Relaxed structures from a DFT study of these cases:
- an O vacancy with 2 N in place of 2 O beside it near the interface of monoclinic HfO2(001) on amorphous SiO2
- an O vacancy near the interface of monoclinic HfO2(001) on amorphous SiO2

They can include metastable forms and reference structures, such as a clean host or a free molecule. Learned potentials proposed many of the starting structures, and made any amorphous part.

A periodic cell (Hf50N2O175Si39), relaxed in HSE06:
266
Lattice="11.4649 0 0 0.1224 11.5557 0 0 0 26.6217" pbc="T T T"
O 0.533 4.083 0.043
O 10.498 1.832 0.096
O 2.871 8.646 0.077
O 7.939 8.846 0.114
O 3.454 11.326 0.099
O 1.174 6.738 0.206
O 6.133 4.159 0.314
O 2.776 2.298 0.508
O 9.635 5.289 0.534
O 0.584 9.306 0.494
O 7.452 0.262 0.611
Hf 5.687 11.407 0.672
O 5.444 7.028 0.75
Hf 3.536 6.785 0.938
Hf 9.994 9.017 0.97
Hf 0.779 2.233 1.214
Hf 7.74 4.489 1.246
Hf 9.116 0.797 1.4
Hf 4.709 3.193 1.396
Hf 2.394 10.095 1.547
Hf 0.117 5.589 1.581
Hf 6.807 7.998 1.678
O 1.189 0.317 1.779
O 8.293 2.686 1.81
O 3.599 4.905 1.761
O 5.838 9.739 1.892
O 10.616 7.356 2.009
O 5.453 1.445 2.369
O 10.108 10.693 2.387
O 0.889 3.775 2.535
O 7.726 6.167 2.458
O 3.264 8.353 2.559
O 10.806 1.744 2.724
O 8.601 8.665 2.727
O 6.285 4.016 2.826
O 1.653 6.268 2.825
O 3.829 10.951 2.808
O 3.516 2.842 3.227
O 10.311 5.117 3.227
O 8.123 0.553 3.28
O 1.217 9.728 3.251
O 5.864 7.574 3.486
Hf 0.31 11.549 3.641
Hf 7.114 2.281 3.688
Hf 2.598 4.615 3.692
Hf 9.474 6.964 3.714
Hf 4.812 9.34 3.755
Hf 3.948 1.046 4.039
Hf 10.833 3.348 4.144
Hf 1.742 7.933 4.125
Hf 8.633 10.297 4.097
Hf 6.294 5.684 4.174
O 1.914 0.758 4.427
O 8.829 3.037 4.496
O 4.299 5.382 4.48
O 6.628 10.011 4.474
O 11.203 7.553 4.576
O 5.834 1.304 5.043
O 10.511 10.551 5.033
O 1.279 3.629 5.091
O 8.188 5.923 5.111
O 3.611 8.239 5.152
O 11.122 1.456 5.311
O 6.569 3.755 5.385
O 2.043 6.071 5.408
O 8.931 8.377 5.389
O 4.361 10.702 5.38
O 3.567 2.037 5.905
O 10.471 4.373 5.949
O 1.335 8.995 5.905
O 8.246 11.282 5.926
O 5.931 6.581 6.055
Hf 1.563 1.728 6.272
Hf 8.449 4.043 6.33
Hf 10.826 8.624 6.348
Hf 6.26 10.928 6.323
Hf 3.905 6.343 6.369
Hf 9.871 0.411 6.695
Hf 5.291 2.711 6.73
Hf 0.742 5.068 6.772
Hf 7.664 7.354 6.81
Hf 3.076 9.643 6.755
O 8.921 2.214 7.117
O 4.327 4.491 7.131
O 6.68 9.116 7.143
O 2.163 11.466 7.101
O 11.301 6.867 7.245
O 10.855 10.286 7.627
O 6.167 1.014 7.676
O 1.616 3.352 7.697
O 3.961 7.955 7.743
O 8.544 5.642 7.756
O 0.069 1.286 7.887
O 6.987 3.601 7.97
O 2.432 5.907 8.023
O 4.745 10.479 8.001
O 9.328 8.19 8.069
O 8.789 0.064 8.526
O 1.954 9.273 8.506
O 4.226 2.357 8.599
O 11.121 4.716 8.588
O 6.656 7.026 8.688
Hf 7.847 1.845 8.888
Hf 3.301 4.185 8.942
Hf 1.032 11.098 8.864
Hf 5.594 8.77 9.02
Hf 10.21 6.509 9.072
Hf 0.076 2.881 9.307
Hf 4.642 0.501 9.364
Hf 7.105 5.182 9.397
Hf 2.478 7.536 9.432
Hf 9.316 9.841 9.408
O 2.652 0.094 9.837
O 9.577 2.466 9.806
O 5.095 4.861 9.785
O 7.316 9.526 9.785
O 0.522 7.041 9.951
O 11.221 10.125 10.174
O 6.53 0.796 10.271
O 1.96 3.142 10.273
O 4.392 7.573 10.278
O 0.356 1.031 10.426
O 8.96 5.321 10.355
O 7.291 3.262 10.509
O 2.808 5.526 10.605
O 5.002 10.11 10.681
O 9.67 7.848 10.786
O 2.1 8.828 11.132
O 4.261 1.437 11.199
O 11.231 3.842 11.223
O 8.948 10.866 11.196
Hf 2.205 1.377 11.408
Hf 9.19 3.613 11.542
Hf 4.738 5.911 11.509
O 6.741 6.121 11.481
Hf 6.971 10.409 11.647
Hf 6.114 2.16 11.812
Hf 0.121 8.113 11.758
Hf 10.841 11.444 11.85
Hf 1.505 4.586 12.005
Hf 3.527 9.504 12.313
O 5.073 3.889 12.361
Hf 8.392 7.033 12.428
O 7.428 8.738 12.476
O 1.531 6.754 12.613
O 11.032 9.696 12.66
N 1.198 0.344 12.821
O 9.713 1.538 12.785
O 2.585 2.971 12.799
O 7.2 0.605 12.893
O 4.023 7.661 12.936
O 7.682 2.976 12.982
O 9.322 4.911 13.071
O 5.152 10.715 13.125
O 3.399 5.294 13.24
O 10.512 6.992 13.211
Si 4.018 3.339 13.502
Si 8.316 1.614 13.606
O 4.906 1.815 13.631
O 0.448 4.694 13.649
Si 2.803 6.762 13.611
Si 10.564 5.496 13.954
N 2.165 9.636 13.983
Si 5.066 0.288 14.291
Si 1.146 11.058 14.268
O 8.124 6.902 14.41
O 11.018 10.874 14.774
O 3.959 3.638 15.05
O 2.534 7.199 15.133
O 3.835 0.072 15.245
O 8.31 1.656 15.23
O 6.28 0.224 15.338
Si 2.011 8.729 15.422
O 9.281 8.974 15.521
O 10.399 5.278 15.553
O 1.467 0.131 15.741
Si 8.377 7.648 15.803
O 0.456 8.703 15.884
Si 10.654 9.736 15.879
Si 7.002 1.381 16.195
O 6.093 2.724 16.352
O 6.948 7.993 16.447
Si 2.959 11.133 16.384
Si 4.699 3.556 16.467
O 2.876 9.517 16.562
O 4.908 5.1 16.864
O 9.09 6.816 17.023
Si 10.304 5.76 17.094
O 10.469 10.371 17.35
O 3.639 2.857 17.444
O 0.218 6.481 17.537
O 4.701 7.662 17.612
O 7.283 0.797 17.668
O 3.257 0.235 17.781
Si 6.169 8.344 17.797
Si 4.289 6.128 17.95
O 6.31 9.941 17.914
O 2.703 5.969 18.114
O 10.069 4.616 18.256
Si 3.119 1.709 18.431
Si 7.129 11.102 18.687
O 1.565 1.921 18.776
Si 1.268 6.317 18.751
Si 10.213 10.6 18.917
O 6.714 7.727 19.21
O 8.608 10.667 19.205
O 10.858 0.397 19.345
O 5.015 5.702 19.323
O 1.383 7.668 19.61
O 4.08 1.765 19.712
Si 10.76 4.359 19.733
O 0.717 5.138 19.715
O 10.864 9.398 19.792
Si 0.443 1.498 19.866
O 6.119 11.459 19.894
O 11.022 2.817 20.108
Si 6.197 6.474 20.091
O 7.433 5.487 20.349
Si 0.795 8.899 20.446
O 1.921 10.073 20.431
Si 4.915 0.798 20.692
O 9.844 4.899 20.959
O 1.249 0.947 21.182
O 5.524 6.859 21.524
O 3.884 11.519 21.512
O 5.881 1.723 21.578
Si 8.373 5.035 21.581
Si 2.28 11.194 21.555
O 5.267 4.216 21.989
O 0.552 8.492 22.003
O 7.79 3.616 22.171
Si 6.288 3.028 22.405
Si 5.06 5.715 22.573
O 8.321 6.201 22.727
O 1.786 10.568 22.991
O 3.559 5.831 23.093
Si 0.774 9.324 23.373
O 6.084 2.522 23.94
O 6.008 5.831 23.877
O 10.814 9.831 23.923
Si 7.397 6.607 24.011
O 10.137 0.699 24.325
O 1.694 4.707 24.341
O 7.115 8.167 24.266
O 11.256 2.976 24.409
Si 3.211 5.182 24.544
O 8.303 10.392 24.482
O 3.547 1.426 24.59
O 1.333 8.39 24.573
O 10.689 5.481 24.76
Si 9.828 10.757 24.785
Si 4.811 2.443 24.908
O 4.113 3.887 24.925
Si 0.331 4.357 25.057
Si 11.102 1.606 25.2
O 8.133 6.024 25.336
Si 7.286 9.417 25.294
O 1.137 1.067 25.669
O 3.441 6.22 25.699
O 5.957 10.207 25.707
Si 9.679 6.202 25.786
Si 2.772 1.093 25.978
O 10.137 7.708 26.009
Si 1.376 8.213 26.174
O 5.203 1.835 26.379
O 9.98 10.754 26.403

A periodic cell (Hf50N2O175Si39, charge -1, net moment 1 μB), relaxed in HSE06:
266
Lattice="11.4649 0 0 0.1224 11.5557 0 0 0 26.6217" pbc="T T T"
O 0.525 4.079 0.047
O 10.497 1.825 0.097
O 2.865 8.643 0.082
O 7.933 8.836 0.108
O 3.454 11.324 0.092
O 1.165 6.734 0.206
O 6.143 4.158 0.31
O 2.772 2.297 0.505
O 9.629 5.291 0.523
O 0.578 9.304 0.502
O 7.45 0.258 0.607
Hf 5.683 11.406 0.684
O 5.433 7.027 0.754
Hf 3.526 6.782 0.958
Hf 9.988 9.014 0.976
Hf 0.776 2.229 1.221
Hf 7.744 4.485 1.252
Hf 9.112 0.792 1.406
Hf 4.716 3.193 1.399
Hf 0.114 5.585 1.588
Hf 2.394 10.094 1.552
Hf 6.803 7.99 1.681
O 1.187 0.314 1.773
O 8.297 2.682 1.807
O 3.603 4.899 1.756
O 5.843 9.736 1.888
O 10.612 7.351 2.003
O 5.454 1.439 2.359
O 10.108 10.687 2.383
O 0.89 3.771 2.537
O 7.724 6.164 2.456
O 3.265 8.352 2.555
O 10.805 1.739 2.724
O 8.599 8.661 2.722
O 6.286 4.009 2.823
O 1.663 6.264 2.814
O 3.835 10.951 2.795
O 3.524 2.844 3.224
O 10.309 5.113 3.223
O 8.123 0.551 3.277
O 1.222 9.729 3.252
O 5.865 7.573 3.485
Hf 0.312 11.55 3.649
Hf 7.119 2.282 3.696
Hf 2.599 4.612 3.7
Hf 9.473 6.964 3.72
Hf 4.815 9.341 3.758
Hf 3.948 1.045 4.042
Hf 1.743 7.929 4.131
Hf 8.634 10.294 4.104
Hf 10.836 3.345 4.156
Hf 6.296 5.681 4.182
O 1.915 0.767 4.411
O 8.832 3.034 4.494
O 4.3 5.382 4.472
O 6.628 10.011 4.469
O 11.203 7.549 4.567
O 5.837 1.308 5.033
O 10.514 10.552 5.027
O 1.284 3.63 5.091
O 8.193 5.924 5.107
O 3.613 8.245 5.142
O 11.127 1.457 5.311
O 6.577 3.761 5.38
O 2.045 6.069 5.402
O 8.934 8.38 5.381
O 4.363 10.71 5.367
O 3.57 2.03 5.9
O 10.474 4.37 5.948
O 1.334 8.981 5.899
O 8.248 11.283 5.919
O 5.932 6.582 6.047
Hf 1.564 1.724 6.282
Hf 8.453 4.041 6.343
Hf 6.258 10.934 6.329
Hf 3.904 6.34 6.377
Hf 10.826 8.618 6.356
Hf 9.874 0.408 6.705
Hf 5.293 2.718 6.735
Hf 0.747 5.061 6.79
Hf 7.665 7.355 6.816
Hf 3.075 9.645 6.752
O 8.926 2.213 7.114
O 4.329 4.497 7.124
O 6.687 9.121 7.134
O 2.138 11.452 7.064
O 11.299 6.858 7.237
O 10.854 10.278 7.615
O 6.177 1.019 7.661
O 1.625 3.341 7.698
O 3.959 7.956 7.724
O 8.545 5.64 7.751
O 0.07 1.282 7.892
O 6.992 3.602 7.969
O 2.431 5.901 8.022
O 4.745 10.486 7.982
O 9.328 8.184 8.061
O 8.788 0.056 8.517
O 1.956 9.274 8.489
O 4.248 2.377 8.57
O 11.138 4.706 8.595
O 6.654 7.031 8.672
Hf 7.859 1.844 8.897
Hf 1.034 11.097 8.87
Hf 3.304 4.179 8.967
Hf 5.588 8.78 9.01
Hf 10.215 6.503 9.08
Hf 0.121 2.868 9.343
Hf 4.629 0.529 9.366
Hf 7.099 5.191 9.407
Hf 2.471 7.543 9.438
Hf 9.304 9.832 9.42
O 2.646 0.157 9.755
O 9.596 2.446 9.817
O 5.095 4.869 9.791
O 7.303 9.511 9.79
O 0.512 7.065 9.942
O 4.396 7.576 10.242
O 11.205 10.125 10.17
O 6.543 0.808 10.259
O 1.994 3.128 10.285
O 0.379 1.004 10.438
O 8.963 5.328 10.35
O 7.31 3.272 10.502
O 2.807 5.54 10.604
O 4.992 10.141 10.662
O 9.664 7.863 10.775
O 2.092 8.856 11.097
O 4.284 1.509 11.158
O 11.233 3.847 11.22
O 8.905 10.891 11.178
Hf 2.206 1.242 11.539
Hf 4.726 5.954 11.525
O 6.739 6.142 11.466
Hf 9.195 3.604 11.551
Hf 6.956 10.423 11.653
Hf 6.097 2.189 11.789
Hf 0.12 8.171 11.753
Hf 10.793 11.503 11.844
Hf 1.526 4.558 11.997
Hf 3.497 9.655 12.254
O 5.07 3.929 12.365
Hf 8.39 7.044 12.42
O 7.454 8.756 12.478
O 1.507 6.777 12.577
O 10.973 9.741 12.651
O 9.639 1.609 12.761
O 2.594 2.948 12.818
N 0.922 0.522 12.942
O 7.169 0.637 12.903
O 4.007 7.684 12.892
O 7.632 3.034 13.001
O 9.335 4.924 13.059
O 5.221 10.687 13.143
O 3.366 5.311 13.229
O 10.498 7.022 13.213
Si 4.022 3.352 13.495
Si 8.259 1.668 13.61
O 4.917 1.836 13.614
O 0.458 4.71 13.637
Si 2.792 6.806 13.56
Si 10.579 5.518 13.931
N 2.065 9.709 13.947
Si 5.052 0.302 14.262
Si 1.017 11.105 14.297
O 8.075 6.875 14.4
O 10.917 10.844 14.851
O 3.974 3.659 15.045
O 3.749 0.129 15.135
O 2.513 7.249 15.082
O 8.254 1.681 15.238
O 6.204 0.249 15.383
Si 1.981 8.774 15.367
O 10.409 5.297 15.534
O 9.258 8.892 15.586
O 1.393 0.146 15.777
Si 8.318 7.586 15.809
O 0.451 8.696 15.917
Si 10.617 9.682 15.93
Si 6.96 1.398 16.215
Si 2.93 11.164 16.316
O 6.065 2.746 16.412
O 6.889 7.96 16.444
Si 4.672 3.583 16.478
O 2.887 9.548 16.495
O 4.875 5.128 16.88
O 8.983 6.709 17.029
Si 10.257 5.729 17.079
O 3.589 2.902 17.45
O 10.425 10.297 17.411
O 0.128 6.506 17.566
O 4.646 7.689 17.632
O 3.288 0.263 17.704
O 7.271 0.799 17.68
Si 6.129 8.344 17.793
O 6.305 9.938 17.906
Si 4.23 6.154 17.951
O 2.641 5.991 18.087
O 10.063 4.556 18.224
Si 3.098 1.708 18.396
Si 1.212 6.329 18.742
Si 7.105 11.101 18.69
O 1.54 1.871 18.758
Si 10.173 10.58 18.962
O 6.672 7.725 19.209
O 8.57 10.669 19.248
O 4.934 5.73 19.34
O 10.824 0.382 19.364
O 1.342 7.669 19.616
O 4.046 1.753 19.69
Si 10.738 4.338 19.71
O 0.685 5.135 19.705
Si 0.424 1.478 19.862
O 10.817 9.396 19.87
O 6.08 11.448 19.89
O 11.018 2.806 20.109
Si 6.146 6.477 20.086
O 7.376 5.474 20.328
O 1.894 10.067 20.44
Si 0.769 8.891 20.47
Si 4.882 0.798 20.676
O 9.8 4.887 20.916
O 1.228 0.943 21.185
Si 8.335 5.031 21.549
O 5.504 6.865 21.533
O 3.86 11.52 21.51
O 5.846 1.733 21.556
Si 2.259 11.191 21.559
O 5.239 4.221 21.994
O 0.56 8.47 22.026
O 7.762 3.613 22.15
Si 6.26 3.028 22.393
Si 5.044 5.721 22.582
O 8.297 6.202 22.692
O 1.773 10.567 22.998
O 3.547 5.841 23.109
Si 0.769 9.319 23.387
O 6.072 2.512 23.925
O 6.005 5.833 23.876
O 10.804 9.825 23.922
Si 7.395 6.611 23.992
O 10.133 0.694 24.326
O 1.696 4.686 24.348
O 7.111 8.17 24.254
O 11.244 2.973 24.413
O 8.296 10.391 24.481
O 3.54 1.43 24.588
Si 3.206 5.18 24.558
O 1.33 8.392 24.585
O 10.699 5.485 24.756
Si 9.821 10.753 24.788
Si 4.807 2.442 24.908
O 4.121 3.89 24.923
Si 0.328 4.351 25.063
Si 11.098 1.601 25.203
O 8.145 6.027 25.305
Si 7.279 9.415 25.294
O 1.134 1.06 25.659
O 3.43 6.217 25.713
O 5.952 10.206 25.707
Si 9.682 6.206 25.778
Si 2.767 1.092 25.978
O 10.138 7.713 26.002
Si 1.369 8.211 26.186
O 5.204 1.836 26.375
O 9.976 10.748 26.402

A periodic cell (Hf50N2O175Si39, charge -1, net moment 1 μB), relaxed in HSE06:
266
Lattice="11.4649 0 0 0.1224 11.5557 0 0 0 26.6217" pbc="T T T"
O 10.497 1.837 0.1
O 0.533 4.086 0.051
O 2.875 8.649 0.078
O 7.946 8.841 0.104
O 3.455 11.327 0.082
O 1.177 6.739 0.211
O 6.156 4.16 0.306
O 2.776 2.304 0.506
O 9.648 5.3 0.534
O 0.588 9.313 0.503
O 7.456 0.27 0.604
O 5.451 7.036 0.746
Hf 5.69 11.414 0.681
Hf 3.545 6.795 0.958
Hf 9.999 9.026 0.978
Hf 0.78 2.243 1.224
Hf 7.753 4.499 1.252
Hf 9.116 0.806 1.409
Hf 4.728 3.203 1.396
Hf 2.404 10.107 1.547
Hf 0.131 5.596 1.596
Hf 6.82 7.997 1.68
O 1.194 0.326 1.767
O 8.312 2.7 1.809
O 3.621 4.914 1.757
O 5.861 9.744 1.88
O 10.632 7.367 2.006
O 5.47 1.456 2.354
O 10.121 10.704 2.383
O 0.908 3.786 2.541
O 7.742 6.178 2.458
O 3.281 8.369 2.552
O 10.818 1.758 2.729
O 8.616 8.677 2.718
O 6.302 4.028 2.824
O 1.682 6.28 2.821
O 3.857 10.975 2.766
O 3.549 2.867 3.225
O 10.329 5.133 3.231
O 8.137 0.572 3.274
O 1.245 9.75 3.259
O 5.879 7.59 3.478
Hf 0.213 0.017 3.65
Hf 7.143 2.308 3.702
Hf 2.625 4.632 3.705
Hf 9.492 6.984 3.723
Hf 4.833 9.363 3.741
Hf 3.97 1.063 4.033
Hf 1.763 7.946 4.135
Hf 8.658 10.314 4.101
Hf 10.86 3.369 4.164
Hf 6.314 5.702 4.188
O 1.935 0.806 4.397
O 8.856 3.058 4.501
O 4.321 5.405 4.479
O 6.65 10.03 4.457
O 11.224 7.564 4.572
O 5.859 1.332 5.032
O 10.539 10.578 5.026
O 1.312 3.656 5.095
O 8.216 5.95 5.111
O 3.635 8.272 5.139
O 11.153 1.487 5.314
O 4.373 10.741 5.323
O 6.603 3.791 5.385
O 2.07 6.097 5.413
O 8.958 8.407 5.377
O 3.594 2.053 5.901
O 1.355 8.99 5.909
O 8.273 11.324 5.903
O 10.506 4.402 5.955
O 5.955 6.62 6.042
Hf 1.59 1.759 6.281
Hf 8.48 4.08 6.349
Hf 6.274 10.973 6.299
Hf 3.926 6.383 6.388
Hf 10.85 8.638 6.356
Hf 9.895 0.442 6.697
Hf 5.308 2.755 6.746
Hf 3.102 9.679 6.738
Hf 0.78 5.093 6.802
Hf 7.69 7.38 6.819
O 2.124 11.465 7.026
O 8.968 2.257 7.122
O 4.362 4.546 7.131
O 6.735 9.166 7.125
O 11.339 6.888 7.253
O 10.877 10.31 7.613
O 6.213 1.048 7.664
O 1.653 3.375 7.704
O 3.989 8.001 7.728
O 8.58 5.675 7.756
O 0.095 1.318 7.907
O 4.762 10.538 7.882
O 7.022 3.641 7.978
O 2.466 5.954 8.045
O 9.373 8.207 8.053
O 8.806 0.093 8.493
O 2.008 9.325 8.514
O 4.301 2.44 8.569
O 11.167 4.739 8.614
O 6.669 7.051 8.657
Hf 7.896 1.893 8.899
Hf 1.07 11.133 8.859
Hf 3.349 4.227 8.978
Hf 5.621 8.837 8.976
Hf 10.255 6.54 9.091
Hf 4.715 0.528 9.334
Hf 0.157 2.901 9.351
Hf 7.102 5.232 9.418
Hf 9.347 9.875 9.375
Hf 2.513 7.603 9.487
O 2.69 0.258 9.665
O 5.115 4.914 9.837
O 7.408 9.442 9.773
O 9.627 2.46 9.85
O 0.551 7.115 9.97
O 11.242 10.154 10.158
O 6.623 0.868 10.262
O 2.028 3.176 10.289
O 8.981 5.353 10.35
O 4.438 7.624 10.257
O 5.161 10.269 10.431
O 0.422 1.053 10.48
O 7.324 3.325 10.519
O 2.834 5.591 10.625
O 9.712 7.846 10.802
O 4.342 1.552 11.121
O 8.948 10.952 11.123
O 11.261 3.878 11.232
O 2.084 8.93 11.187
Hf 2.299 1.265 11.454
Hf 9.217 3.68 11.527
O 6.758 6.176 11.496
Hf 4.73 6.04 11.56
Hf 6.968 10.425 11.575
Hf 6.15 2.201 11.803
Hf 0.132 8.166 11.805
Hf 10.807 11.462 11.812
Hf 1.558 4.596 12.017
O 5.104 3.903 12.434
Hf 8.404 7.086 12.437
O 7.505 8.799 12.481
O 1.499 6.759 12.589
Hf 3.136 9.871 12.586
O 10.875 9.739 12.669
N 1.269 0.103 12.828
O 2.592 2.937 12.815
O 7.166 0.598 12.933
O 9.756 1.422 12.932
O 7.767 2.951 12.975
O 3.932 7.792 12.957
O 5.246 10.662 12.955
O 9.35 4.948 13.069
O 3.393 5.362 13.232
O 10.52 7.04 13.282
Si 4.032 3.28 13.502
Si 8.314 1.571 13.639
O 4.857 1.745 13.627
Si 2.776 6.837 13.598
O 0.466 4.7 13.654
Si 10.593 5.518 13.957
N 1.762 9.43 14.088
Si 5.064 0.18 14.164
Si 0.944 10.944 14.301
O 8.084 6.884 14.418
O 3.842 11.152 14.849
O 10.875 10.814 14.915
O 3.933 3.606 15.046
O 2.402 7.109 15.163
O 8.181 1.602 15.264
O 6.064 0.21 15.419
Si 1.783 8.578 15.532
O 10.408 5.266 15.557
O 1.446 0.129 15.659
O 9.113 8.964 15.664
Si 8.284 7.574 15.838
Si 10.509 9.678 16.009
O 0.259 8.589 16.086
Si 6.881 1.341 16.229
Si 2.93 11.019 16.189
O 6.004 2.699 16.437
Si 4.621 3.555 16.485
O 6.833 7.841 16.474
O 2.714 9.451 16.571
O 4.841 5.1 16.873
O 9.026 6.735 17.041
Si 10.272 5.717 17.097
O 3.434 0.266 17.43
O 3.52 2.904 17.465
O 10.372 10.37 17.456
O 0.17 6.441 17.586
O 7.207 0.739 17.692
O 4.609 7.652 17.688
Si 6.103 8.287 17.817
O 6.29 9.88 17.895
Si 4.23 6.103 17.984
O 2.651 5.928 18.163
Si 3.096 1.596 18.29
O 10.056 4.558 18.253
O 1.531 1.603 18.667
Si 7.07 11.039 18.706
Si 1.222 6.299 18.79
Si 10.127 10.553 19.022
O 6.675 7.693 19.227
O 4.983 5.66 19.341
O 8.525 10.616 19.291
O 10.76 0.339 19.489
O 4.018 1.596 19.599
O 1.356 7.664 19.624
Si 10.748 4.312 19.726
O 0.673 5.14 19.773
Si 0.44 1.406 19.851
O 10.796 9.339 19.867
O 6.059 11.349 19.925
O 11.104 2.781 20.038
Si 6.168 6.436 20.101
O 7.41 5.452 20.346
O 1.865 10.07 20.443
Si 0.758 8.875 20.478
Si 4.861 0.737 20.661
O 9.808 4.791 20.956
O 1.256 0.948 21.193
O 5.806 1.741 21.483
O 5.512 6.843 21.534
O 3.856 11.489 21.538
Si 8.343 4.984 21.575
Si 2.253 11.179 21.574
O 5.23 4.213 21.999
O 0.555 8.457 22.035
O 7.743 3.57 22.155
Si 6.234 2.999 22.37
Si 5.048 5.711 22.594
O 8.312 6.157 22.715
O 1.764 10.555 23.007
O 3.551 5.847 23.116
Si 0.76 9.308 23.395
O 6.042 2.456 23.889
O 6.013 5.824 23.884
O 10.797 9.822 23.922
Si 7.406 6.596 24.006
O 10.136 0.698 24.324
O 7.129 8.161 24.253
O 11.243 2.98 24.416
O 1.703 4.682 24.351
O 8.297 10.394 24.477
O 3.521 1.433 24.585
Si 3.212 5.179 24.563
O 1.327 8.383 24.589
O 10.707 5.492 24.761
Si 9.821 10.758 24.788
Si 4.796 2.429 24.897
O 4.136 3.89 24.91
Si 0.333 4.355 25.067
Si 11.096 1.607 25.207
O 8.152 6.025 25.327
Si 7.286 9.412 25.292
O 1.129 1.066 25.664
O 3.44 6.212 25.719
O 5.959 10.204 25.706
Si 9.695 6.212 25.789
Si 2.761 1.097 25.981
O 10.149 7.719 26.006
Si 1.377 8.215 26.192
O 5.204 1.837 26.365
O 9.981 10.755 26.401
